Computed values

U3TiGe5 in P6_3/mcm / r2SCAN / E_form -0.55 eV per atom
matlockite-type bismuth oxide bromide / r2SCANh / E_form -1.22 eV per atom; vs observed: formation enthalpy = -297 kJ/mol
Ca2RhO4 in Pbam / r2SCAN / E_form -2.27 eV per atom
ZnBe2N2 in I4/mmm / PBEsol / E_form -0.73 eV per atom
Na4Bi2HgO8 in P2/m / r2SCAN / E_form -1.25 eV per atom
Mn4CuBi4 in P-3m1 / r2SCAN+rVV10 / E_form 0.04 eV per atom
Cs2AcBr5 in Cmcm / PBE / E_form -1.98 eV per atom
CsTl2BrF2 in P6_3/mmc / r2SCAN+rVV10 / E_form -1.88 eV per atom
BaGdCuTe3 in Cmcm / PBE / E_form -1.27 eV per atom
Cs3Li2Au3Se4 in P2/m / r2SCAN+rVV10 / E_form -0.93 eV per atom
Li2AlBO4 in I-4 / r2SCAN / E_form -2.73 eV per atom
Ca2Pd3Be in R-3m / r2SCAN / E_form -0.61 eV per atom